DFT results

MgSn5 [R32, No. 155] by DFT (PBEsol) => density 6.744 g cm⁻³, mean distance to the closest neighbouring atom 3.269 Å, unit cell dimension a 5.681 Å, c 16.33 Å, average of the 12 shortest interatomic distances from the Sn site 3.299 Å
TaCuAl [P4/nmm] by DFT (r2SCAN) => density 9.807 g cm⁻³, mean distance to the closest neighbouring atom 2.636 Å, unit cell dimension a 3.300 Å, c 8.441 Å, average of the 10 shortest interatomic distances from the Cu site 2.683 Å
gamma-Si3N4, +1.6% [001] uniaxial strain by DFT (r2SCAN) => density 4.001 g cm⁻³, mean distance to the closest neighbouring atom 1.805 Å, minimum first-shell coordination distance d_min of Si 1.778 Å, distance from Si to its farthest first-shell neighbor 1.901 Å, average lateral strain -0.403 % [experiment: unstrained Si3N4 (γ (cubic spinel), Fd-3m): density 4.012 g/cm³ (polycrystal)]
RbTaOI2Br2 [C2, No. 5] by r2SCAN+D3(BJ) => density 5.319 g cm⁻³, mean distance to the closest neighbouring atom 2.536 Å, unit cell dimension a 13.93 Å, b 3.957 Å, c 8.283 Å, β (conventional cell) 107.9 °
CdS [R3m, No. 160] by DFT (r2SCAN) => density 4.724 g cm⁻³, mean distance to the closest neighbouring atom 2.545 Å, unit cell dimension a 4.159 Å, c 61.03 Å, average of the 4 shortest interatomic distances from the Cd site 2.545 Å [experiment: CdS (P63mc): density 4.82 g/cm³ (300 K)]
Sc2ZrSe4 [Cmmm, No. 65] by DFT (PBEsol) => density 5.453 g cm⁻³, mean distance to the closest neighbouring atom 2.662 Å, unit cell dimension a 7.671 Å, b 10.56 Å, c 3.736 Å, average of the 6 shortest interatomic distances from the Zr site 2.723 Å
RuAl [P42/mmc] by DFT (r2SCAN) => density 7.604 g cm⁻³, mean distance to the closest neighbouring atom 2.611 Å, unit cell dimension a 5.397 Å, c 3.840 Å, average of the 12 shortest interatomic distances from the Ru site 2.690 Å [experiment: RuAl (B2, Pm-3m): density 7.95 g/cm³]
La2AgZn3 [Cm, No. 8] by DFT (r2SCAN) => density 7.063 g cm⁻³, mean distance to the closest neighbouring atom 2.826 Å, unit cell dimension a 10.63 Å, b 4.676 Å, c 7.512 Å, β (conventional cell) 132.9 °
NiAuPb2 [P-3m1, No. 164] by DFT (r2SCAN) => density 12.73 g cm⁻³, mean distance to the closest neighbouring atom 2.708 Å, unit cell dimension a 4.361 Å, c 5.307 Å, average of the 6 shortest interatomic distances from the Pb site 2.851 Å
W2TaAl [P42/mmc, No. 131] by DFT (r2SCAN) => density 14.99 g cm⁻³, mean distance to the closest neighbouring atom 2.585 Å, unit cell dimension a 5.037 Å, c 5.024 Å, average of the 2 shortest interatomic distances from the Ta site 2.512 Å
Ba2LaBiO6 [Fm-3m, No. 225] by DFT (r2SCAN) => density 6.903 g cm⁻³, mean distance to the closest neighbouring atom 2.323 Å, unit cell dimension a 8.843 Å, average of the 6 shortest interatomic distances from the La site 2.330 Å
LiInSb [P-3m1, No. 164] by DFT (r2SCAN) => density 4.868 g cm⁻³, mean distance to the closest neighbouring atom 2.832 Å, unit cell dimension a 4.547 Å, c 9.280 Å, average of the 7 shortest interatomic distances from the Sb site 2.877 Å
K2Ba2BiSb [P-4m2, No. 115], 2/2 superlattice by DFT (r2SCAN) => density 3.958 g cm⁻³, mean distance to the closest neighbouring atom 3.592 Å, unit cell dimension a 5.875 Å, c 16.62 Å, mean nearest-neighbour (NN) distance of antimony for a coordination number of 8 3.584 Å, mean nearest-neighbour (NN) distance of bismuth for a coordination number of 8 3.612 Å
Sn3Si2 [Imm2, No. 44] by DFT (r2SCAN) => density 4.781 g cm⁻³, mean distance to the closest neighbouring atom 2.605 Å, unit cell dimension a 4.303 Å, b 4.327 Å, c 30.77 Å, average of the 4 shortest interatomic distances from the Sn site 2.699 Å
MoWAl [Fmm2, No. 42] by DFT (r2SCAN) => density 10.96 g cm⁻³, mean distance to the closest neighbouring atom 2.678 Å, unit cell dimension a 4.586 Å, b 13.78 Å, c 8.828 Å, average of the 14 shortest interatomic distances from the Mo site 2.900 Å
Lu2B2O4SeS [Cm, No. 8] by DFT (r2SCAN) => density 5.066 g cm⁻³, mean distance to the closest neighbouring atom 1.791 Å, unit cell dimension a 16.15 Å, b 5.390 Å, c 4.117 Å, β (conventional cell) 90.13 °